First-principles data

MoTc4N3 (P-6m2) / r2SCAN / K0: 365 GPa
PaCl4 (I4_1/amd) / r²SCAN+rVV10 / K0: 41 GPa